First-principles data

(V_S + 2F) defect near the interface of amorphous Al2O3 with a MoS2 monolayer, 1.5 Å from interface 1, on the MoS2 monolayer side by r2SCAN+rVV10 (remark: one site in one model; one charge is only metastable; includes a wider rearrangement of the stack; an unsure charge correction; its depth differs with its charge; the same calculation in HSE06 missed its lab check) => CTL (-1/-2) referenced to the VBM of single-layer MoS2 1.78 eV
interstitial H near the interface of amorphous SiO2 on monolayer MoS2, 0.4 Å into the monolayer MoS2 from interface 1, bonded to 1 O at charge +1, bonded to 1 S at charge -1 by HSE06+D3(BJ) (remark: one site in one model; this method missed its lab check) => CTL (0/-1) referenced to the VBM of single-layer MoS2 1.77 eV, (0/-1) charge transition level relative to the monolayer MoS2 CBM, measured downward 0.35 eV, (0/-1) charge transition level above the VBM of amorphous SiO2 4.47 eV, (0/-1) charge transition level below the CBM of amorphous SiO2 3.00 eV
an S vacancy with added 2 F near the interface of amorphous HfO2 on monolayer MoS2, 1.5 Å into the monolayer MoS2 from interface 1 by HSE06+D3(BJ) (remark: one site in one model; a metastable level; the defect moves or rebonds away from this site; includes a wider rearrangement of the stack; involves a charge at which the stack's own anions bond to each other; this method missed its lab check) => CTL (+2/+1) referenced to the VBM of single-layer MoS2 1.22 eV